formula	system	theory	remark	result
amorphous InGaZnO4	O atom (bonded to 2 In and 1 Zn; to 3 In and 1 Zn without the defect; 3.85 Å from the defect) at an O vacancy with one H 4.0 Å away (charge -1; as H on metal; the missing O was bonded to 1 In, 1 Ga and 1 Zn; the metals nearest to the vacant site are Ga at 1.4 Å, In at 1.7 Å, Zn at 2.2 Å, Zn at 3.3 Å and In at 3.5 Å)	LAK on r²SCAN geometries	such values missed their lab check; a learned potential made the glass; metals trap two of the electrons, and in HSE06 such forms are almost never as stable as charge +1	¹⁷O quadrupolar coupling constant C_Q 3.84 MHz
amorphous In2O3	O atom (bonded to 4 In at 2.12 to 2.52 Å), pristine structure from quench run 7	DFT-r2SCAN	such values missed their lab check; a learned potential made the glass	¹⁷O quadrupolar coupling constant C_Q -3.56 MHz; EFG tensor asymmetry 0.66
amorphous indium gallium oxide with an atomic In:Ga ratio of 3:1	O atom (bonded to 3 In and 1 Ga; 2.94 Å from the defect) at an O vacancy (charge 0; the missing O was bonded to 2 In and 1 Ga; nearest metals In at 1.6 Å, Ga at 1.6 Å, In at 2.3 Å, In at 3.2 Å and Ga at 3.5 Å)	HSE06 on r²SCAN geometries	such values missed their lab check; a learned potential made the glass	¹⁷O quadrupolar coupling constant C_Q 2.78 MHz
amorphous Ga-Zn oxide (Ga:Zn = 1:1)	O atom (bonded to 1 Ga and 2 Zn at 1.79 to 2.06 Å), defect-free, quenched sample 5	DFT-r2SCAN	such values missed their lab check; a learned potential made the glass	¹⁷O quadrupolar coupling constant C_Q -4.66 MHz; EFG tensor asymmetry 0.72
amorphous In-Ga-Zn-O (In:Ga:Zn = 3:1:1)	O atom (bonded to 3 In and 1 Zn; 3.44 Å from the defect) at an O vacancy (charge +2; the missing O was bonded to 3 In and 1 Zn; nearest metals In at 2.5 Å, In at 2.6 Å, Zn at 2.7 Å, In at 2.9 Å and In at 3.4 Å)	LAK on r²SCAN geometries	such values missed their lab check; a learned potential made the glass	¹⁷O quadrupolar coupling constant C_Q 1.92 MHz
amorphous In-Ga-Zn oxide (In:Ga:Zn = 1:2:1)	O atom (bonded to 1 In, 1 Ga and 2 Zn; to 1 In, 1 Ga and 1 Zn without the defect; 2.92 Å from the defect) at an O vacancy holding two H (charge +2; as one H on metal and a hydroxyl; the missing O was bonded to 2 Ga and 1 Zn; nearest metals Ga at 1.6 Å, Zn at 2.7 Å, Ga at 2.8 Å, Ga at 2.8 Å and Ga at 3.1 Å)	DFT-r2SCAN	such values missed their lab check; a learned potential made the glass	¹⁷O quadrupolar coupling constant C_Q -2.75 MHz; EFG tensor asymmetry 0.36
amorphous Ga-Zn oxide (Ga:Zn = 5:1)	O atom (bonded to 3 Ga; 3.20 Å from the defect) at an O vacancy with one H 2.4 Å away (charge -1; as H on metal; the missing O was bonded to 2 Ga and 1 Zn; the metals nearest to the vacant site are Ga at 1.5 Å, Zn at 1.7 Å, Ga at 2.1 Å, Ga at 2.6 Å and Ga at 2.9 Å)	LAK on r²SCAN geometries	such values missed their lab check; a learned potential made the glass; metals trap two of the electrons; the sign means little, as η is near 1	¹⁷O quadrupolar coupling constant C_Q 4.23 MHz
amorphous In-Zn oxide (In:Zn = 1:2)	O atom (bonded to 3 In; 3.61 Å from the defect) at an O vacancy holding one H (charge +1; as H on metal; the missing O was bonded to 2 In and 2 Zn; nearest metals Zn at 2.0 Å, In at 2.1 Å, Zn at 2.1 Å, In at 2.5 Å and Zn at 2.9 Å)	LAK on r²SCAN geometries	such values missed their lab check; a learned potential made the glass	¹⁷O quadrupolar coupling constant C_Q 4.63 MHz
amorphous indium gallium oxide with an atomic In:Ga ratio of 1:5	O atom (bonded to 1 In and 2 Ga at 1.81 to 2.12 Å), pristine structure from quench run 8	DFT-r2SCAN	such values missed their lab check; a learned potential made the glass	¹⁷O quadrupolar coupling constant C_Q 5.43 MHz; EFG tensor asymmetry 0.60
amorphous In-Ga-Zn oxide (In:Ga:Zn = 1:1:2)	O atom (bonded to 2 In and 2 Zn; 2.41 Å from the defect) at an O vacancy (charge +2; the missing O was bonded to 1 In and 2 Zn; nearest metals Zn at 2.0 Å, Zn at 2.4 Å, In at 2.7 Å, Ga at 3.1 Å and Ga at 3.5 Å)	HSE06 on r²SCAN geometries	such values missed their lab check; a learned potential made the glass	¹⁷O quadrupolar coupling constant C_Q -2.16 MHz
amorphous In-Ga-Zn-O (In:Ga:Zn = 4:2:3)	O atom (bonded to 1 In, 1 Ga and 2 Zn; 3.51 Å from the defect) at an O vacancy (charge 0; the missing O was bonded to 2 In and 2 Zn; nearest metals Zn at 1.8 Å, In at 1.9 Å, Zn at 2.1 Å, In at 2.4 Å and Ga at 3.4 Å)	DFT-r2SCAN	such values missed their lab check; a learned potential made the glass; the sign means little, as η is near 1	¹⁷O quadrupolar coupling constant C_Q -0.97 MHz; EFG tensor asymmetry 0.99
amorphous indium zinc oxide with an atomic In:Zn ratio of 5:1	O atom (bonded to 2 In and 1 Zn at 1.94 to 2.08 Å), pristine structure from quench run 3	HSE06 on r²SCAN geometries	such values missed their lab check; a learned potential made the glass	¹⁷O quadrupolar coupling constant C_Q 4.21 MHz
amorphous gallium zinc oxide with an atomic Ga:Zn ratio of 2:1	O atom (bonded to 2 Ga and 1 Zn; 3.19 Å from the defect) at interstitial H (charge +1; as a hydroxyl; nearest metals Ga at 2.3 Å, Ga at 2.5 Å, Ga at 2.5 Å, Ga at 2.7 Å and Zn at 2.8 Å)	DFT-r2SCAN	such values missed their lab check; a learned potential made the glass; includes a lasting rearrangement of the glass	¹⁷O quadrupolar coupling constant C_Q 4.04 MHz; EFG tensor asymmetry 0.59
amorphous indium zinc oxide with an atomic In:Zn ratio of 1:3	O atom (bonded to 1 In and 3 Zn; 2.51 Å from the defect) at an O vacancy with one H 2.1 Å away (charge -1; as H on metal; the missing O was bonded to 2 In and 2 Zn; the metals nearest to the vacant site are Zn at 1.7 Å, In at 2.0 Å, Zn at 2.3 Å, In at 2.6 Å and Zn at 2.6 Å)	HSE06 on r²SCAN geometries	such values missed their lab check; a learned potential made the glass; it may ionize in a larger cell; metals trap two of the electrons, and in HSE06 such forms are almost never as stable as charge +1; the sign means little, as η is near 1	¹⁷O quadrupolar coupling constant C_Q -2.99 MHz
amorphous In-Ga-Zn oxide (In:Ga:Zn = 2:3:1)	O atom (neighbours Ga at 1.84 Å (which has 4 O), In at 2.17 Å (5 O), In at 2.44 Å (6 O), In at 2.49 Å (5 O); 2.49 Å from the defect) at an O vacancy with one H 2.1 Å away (charge -1; as H on metal; the missing O was bonded to 1 In and 2 Ga; the metals nearest to the vacant site are Ga at 1.6 Å, Ga at 1.6 Å, In at 2.3 Å, Ga at 3.5 Å and Ga at 3.8 Å)	DFT-r2SCAN	such values missed their lab check; a learned potential made the glass; metals trap two of the electrons, and in HSE06 such forms are almost never as stable as charge +1	¹⁷O quadrupolar coupling constant C_Q 3.07 MHz; EFG tensor asymmetry 0.62
amorphous In-Ga-Zn-O (In:Ga:Zn = 1:1:4)	O atom (bonded to 1 Ga and 3 Zn; 3.18 Å from the defect) at an O vacancy with one H 4.2 Å away (charge -1; as H on metal; the missing O was bonded to 1 In and 3 Zn; the metals nearest to the vacant site are Ga at 1.5 Å, In at 1.8 Å, Zn at 2.5 Å, Zn at 2.6 Å and Zn at 3.3 Å)	LAK on r²SCAN geometries	such values missed their lab check; a learned potential made the glass; metals trap two of the electrons, and in HSE06 such forms are almost never as stable as charge +1	¹⁷O quadrupolar coupling constant C_Q -2.50 MHz